r²SCAN run on cubic BN (F-43m) containing 2.7×10²¹ cm⁻³ substitutional Ge on N sites (3.12% site fraction), periodic impurity array (q = 0), undoped r2SCAN latt. params., site sym. 3m, w/o SOC (remark: not checked against measurements; another form is close in energy, and other methods may prefer it) finished: net magnetic moment per dopant = 1 Bohr magnetons, Ge magnetic moment = 0.29 Bohr magnetons, magnetic moment on the ligands of Ge = 0.28 Bohr magnetons
RPBE//r²SCAN+rVV10 run on fluorinated monoclinic HfO2(-111) surface at a F coverage of 18.3 nm⁻², ligand transfer F* + B(OCH3)3 → OCH3* + BF(OCH3)2, which hands OCH3 to a top Hf atom (originally bonded to 5 F and 3 O), cell area 1.31 nm² (remark: not checked against measurements; other bonds change too; the product has a lower form; the starting site has a lower form; the surface is metastable, as it has a lower form) finished: reaction energy from the separated reactants to the separated products = 0.14 eV, desorption energy of the volatile product = -1.29 eV
harmonic transition-state theory on optB88-vdW//rev-vdW-DF2 run on Rh(100): cyclo[C(O)CCH2CHCHCHCHCH]* → cyclo[C(O)CCH2CHCHCCHCH]* + H* (remark: the same calculation in rev-vdW-DF2 missed its lab check on barriers) finished: log10 k_f(200 °C) in s⁻¹ = 8.4, log10 k_f(300 °C) in s⁻¹ = 9.2, log10 k_f(400 °C) in s⁻¹ = 9.8, lg(k_rev/s⁻¹) at 300 °C, site-normalised, unit coverages = 6.6
HSE06//r²SCAN+rVV10 run on TiO2-terminated tetragonal SrTiO3 (001), originally clean, after adsorbing 7.4 HCl per square nanometre, removal of one surface atom as SrCl2(g), cell area 1.21 nm² (remark: not checked against measurements; a rebuilt layer, which a real surface needn't reach; an upper bound) finished: removal energy at the easiest site found, with any ligands taken from the surface = 3.01 eV
HSE06 on r²SCAN geometries run on In-Ga-Zn oxide (amorphous, 1:4:1 metal atomic ratio), In atom (bonded to 5 O; to 6 O without the defect; 2.38 Å from the defect) at an O vacancy holding two H (charge +2; as one H on metal and a hydroxyl; the missing O was bonded to 1 In, 1 Ga and 2 Zn; nearest metals Zn at 1.9 Å, Zn at 2.0 Å, Ga at 2.2 Å, In at 2.4 Å and Ga at 3.5 Å) (remark: such values missed their lab check, which had only other elements; a learned potential made the glass; the structure isn't a minimum in HSE06) finished: C_Q (e²qQ/h) of ¹¹⁵In = 290 MHz
LAK on r²SCAN geometries run on non-crystalline In2O3, In atom (bonded to 5 O; 3.37 Å from the defect) at an O vacancy (charge +2; the missing O was bonded to 3 In; nearest metals In at 2.3 Å, In at 2.4 Å, In at 3.3 Å, In at 3.4 Å and In at 4.0 Å) (remark: such values missed their lab check, which had only other elements; a learned potential made the glass; includes a lasting rearrangement of the glass) finished: C_Q (e²qQ/h) of ¹¹⁵In = 183 MHz
PBEsol on HSE06 geometries run on wurtzite AlN (P63mc), Si on Al's site next to Ti on Al's site, charge 0, spin 1, about C1 symmetry, nucleus: Al with 4 N at 1.83 to 1.97 Å, 3.14 Å from the atom with the most spin (remark: the isotropic part lacks core polarization) finished: isotropic component of the aluminum-27 hyperfine interaction = 7.04 MHz, axial part b of the aluminum-27 hyperfine interaction (A∥ = A_iso + 2b) = 0.57 MHz
transition-state theory on r²SCAN+rVV10 with RPBE's prefactor run on a single Cu adatom on Co(0001) with Sb in a quarter of its top layer (remark: not checked against measurements; the added element's arrangement is assumed; the prefactor is assumed, and may be tenfold off) finished: Γ_ex per path for adatom exchange with a surface atom at 25 °C = 0.00013 s⁻¹, Γ_ex per path for adatom exchange with a surface atom at 100 °C = 0.23 s⁻¹, Γ_ex per path for adatom exchange with a surface atom at 250 °C = 1100 s⁻¹, Γ_ex per path for adatom exchange with a surface atom at 400 °C = 120000 s⁻¹
rev-vdW-DF2 with HSE06 band edges run on triclinic Ge4 S3 Se1 (P-1), tin substituting for sulfur (Sn_S), ordered alloy, site 2i, nearest neighbors Ge ×3, mean distance 2.43 Å, μ set to pure-element values (remark: not checked against measurements) finished: defect formation energy at mid-gap = 2.35 eV, lowest-formation-energy charge state at midgap = 0.00 e
r²SCAN run on missing Ge atom close to the GeO2/Ge(001) heterointerface, 0.9 Å into the Ge from interface 1, at a site bonded to 2 Ge + 2 O (remark: one site in one model; one charge is only metastable; includes a wider rearrangement of the stack; not converged with the cell's size; the same calculation in HSE06 missed its lab check) finished: (-2/-3) charge transition level above the Ge VBM = 0.63 eV
CCSD(T)//ωB97X-D3(BJ) run on gas-phase dissociation GaCl3(SMe2) → GaCl2(SMe2) + Cl (remark: not checked against measurements) finished: bond strength (BDE, 0 K) = 4.44 eV
DD-PBE0 on HSE06 geometries run on alpha-Al2O3 (R-3c), Os on Al's site, charge +3, spin 1, about C1 symmetry, nucleus: O with 3 Al at 1.92 to 2.13 Å and 1 Os at 1.96 Å, 1.96 Å from the atom with the most spin finished: isotropic ¹⁷O HFCC = -3.79 MHz, ¹⁷O anisotropic HFCC A_aniso (A∥ = A_iso + 2A_aniso) = 4.38 MHz, ¹⁷O quadrupolar coupling constant C_Q = -3.78 MHz, ∫(ρ↑ − ρ↓) dV over the atom's Voronoi cell = 0.090 electrons
r²SCAN+rVV10 run on a free-standing (101) film of 6 cation layers cut from anatase (I41/amd) TiO2, 2×1 cell, bare, doped with 2 Al for Ti and 1 O vacancy per 39 Å² cell, dopants in the second cation layer (remark: not checked against measurements) finished: solution energy (taking up corundum and giving off rutile TiO2) = 0.847 eV per Al, doping-induced change in the vacuum level difference (dopant-side surface minus opposite surface) = 0.13 eV
LAK ΔSCF on r²SCAN geometries run on monoclinic HfO2(010) film with Mo(110) top and bottom electrodes and 5.6 × 10¹⁴ cm⁻² of extra oxygen, Mo atom (bonded to 1 O at 2.03 Å, 8 Mo at 2.51 to 3.23 Å and 1 Y at 3.56 Å; bonded to the added Y; in the electrode's outer plane) at Y on Hf's site (3.0 Å into the monoclinic HfO2(010) from the electrode's outer plane) in a stack (remark: atoms' shifts narrowly missed their lab check; one small model of the interface; atoms move off their sites) finished: Mo 3d5/2 XPS peak position in binding energy (E_F = 0, calibrated to one measured peak) = 227.94 eV, Mo 3d XPS peak shift on the binding-energy scale, measured from the mean position inside the defect-free electrode = -0.25 eV
r²SCAN+rVV10 run on β-ZrF4(100) slab with one ZrF4 unit added, reaction ZrI3* + F* + SiI4(g) → ZrI4* + SiFI3(g) at the added Zr atom (originally bonded to 6 F), cell area 1.54 nm² (remark: not checked against measurements) finished: energy of reaction for ligand uptake = 0.31 eV
r²SCAN+rVV10 run on pristine (0001) facet of β-phase Si3N4, B atom (in B2H5; bonded to 3 H and B, and to N of the surface; B-B 1.85 Å, B-surface N 1.54 Å) of reacted B2H6 (split into B2H5 (on N and Si) and H (on Si)), adsorbed at an areal density of 0.67/nm² (remark: the surface is metastable, as it has a lower form; other products may be lower) finished: length of the shortest boron–hydrogen bond = 1.18 angstrom, largest bond length d(B–H) = 1.31 angstrom, perpendicular height above the outermost heavy atom of the adsorbate-free substrate = 0.9 angstrom
transition-state theory on r²SCAN+rVV10 run on amorphous SiC:H dielectric whose H atomic fraction is 42% (represented by Si40C44H60), one CO molecule, at one cell's bottleneck, in a ring of 9 Si and 9 C atoms, centred 1.61 Å from the nearest atom of the undisturbed glass, closest contact C to H 1.85 Å (remark: not checked against measurements; the glass is a bond-switching model; for the intact gas, which may also react with the glass; uncertain by an order of magnitude or more; a real film may be far more permeable) finished: base-10 logarithm of the gas permeability of that cell in mol/(m·s·Pa) at 25 °C in the dilute limit = -45.9, base-10 logarithm of the gas permeability of that cell in mol/(m·s·Pa) at 200 °C in the dilute limit = -34.7, base-10 logarithm of the gas permeability of that cell in mol/(m·s·Pa) at 400 °C in the dilute limit = -29.0
LAK ΔSCF on r²SCAN geometries run on amorphous InGaZnO4 (cooled at 3 K/ps), O atom (neighbours Zn at 1.90 Å (which has 5 O), Zn at 2.00 Å (4 O), In at 2.13 Å (5 O); 2.42 Å from the defect) at an O vacancy with one H 2.4 Å away (charge -1; as H on metal; the missing O was bonded to 2 Ga and 1 Zn; the metals nearest to the vacant site are Zn at 1.4 Å, Ga at 1.4 Å, Ga at 2.0 Å, Zn at 3.4 Å and Zn at 3.7 Å) (remark: not checked against measurements; a learned potential made the glass; it may ionize in a larger cell; metals trap two of the electrons, and in HSE06 such forms are almost never as stable as charge +1; without the cell's charged background, about 0.2 eV higher per unit of positive charge) finished: O 1s XPS binding energy shift vs. the mean over O atoms in the defect-free film = -1.19 eV
PBE0-D3(BJ)//ωB97X-D3(BJ) run on the reactant complex of the gas-phase abstraction Rh(Me-amd)(CO)2 + O → Rh(CH3NC(CH2)NCH3)(CO)2 + OH, triplet; Me-amd: N,N'-dimethylacetamidinate (remark: not checked against measurements) finished: relative enthalpy ΔH at 298 K (isolated reactants taken as zero) = -97.7 kJ/mol
r²SCAN run on W atom occupying one Al site at a Σ11 (113)/[1-10] symmetric tilt grain boundary in Cu3Au-type Al3Sc, Al substitutional site, 2.6 Å off the boundary plane, 1 solute/1.11 nm² (remark: not checked against measurements) finished: impurity segregation energy with respect to a substitutional lattice site in bulk Al3Sc (negative if bound) = 0.12 eV
r²SCAN+rVV10 run on α-cristobalite SiO2(101) surface with 4.9 single silanol groups per nm², band of the C-O stretch of CO bonded to Ru (the lower in wavenumber of 2 such; one mode per cell) at the reacting site after the step Ru(chd)(CO)3 → Ru(chd)(CO)2* + CO (chd = 1,3-cyclohexadiene), simulation cell of 1.6 nm² (remark: such values missed their lab check in r2SCAN+rVV10; the product may have lower forms) finished: harmonic frequency = 1928 1/cm, harmonic freq. (deuterated, H → D) = 1927 1/cm
r²SCAN run on amorphous In-Ga oxide (In:Ga = 1:1), In atom (bonded to 4 O; to 5 O without the defect; 2.63 Å from the defect) at an O vacancy (charge +2; the missing O was bonded to 3 In and 1 Ga; nearest metals In at 2.3 Å, Ga at 2.4 Å, In at 2.6 Å, In at 2.8 Å and In at 3.8 Å) (remark: not checked against measurements; a learned potential made the glass; without the cell's charged background, about 0.2 eV higher per unit of positive charge; with the core hole its sign may differ) finished: initial-state In 1s binding energy relative to the average for indium in the defect-free film = 0.41 eV, initial-state In 1s core-level binding energy shift relative to the same atom in the defect-free structure = 0.23 eV
r²SCAN run on amorphous GaZnO_x (Ga/Zn = 1/1), O atom (bonded to 1 Ga and 3 Zn; 2.49 Å from the defect) at an O vacancy holding one H (charge -1; as H on metal; the missing O was bonded to 2 Ga and 2 Zn; nearest metals Ga at 1.1 Å, Ga at 1.7 Å, Zn at 2.3 Å, Zn at 2.4 Å and Zn at 3.5 Å) (remark: not checked against measurements; a learned potential made the glass; metals trap two of the electrons; without the cell's charged background, about 0.2 eV higher per unit of positive charge; with the core hole its sign may differ) finished: initial-state O 1s binding energy relative to the average for oxygen in the defect-free film = 0.11 eV, initial-state O 1s core-level binding energy shift relative to the same atom in the defect-free structure = -0.02 eV
optB88-vdW//rev-vdW-DF2 run on MoOCl4 on the (321) surface of molybdenum precovered with 10.8 NH species per nm², A = 1.11 nm² (remark: the same calculation in rev-vdW-DF2 missed its lab check on clean surfaces; the layer rearranges into a higher form than its reference, and a lower one may exist; a pose with a barely broken bond is lower; an adsorbed state may be short-lived) finished: chemisorption or physisorption energy (negative if bound) = -3.84 eV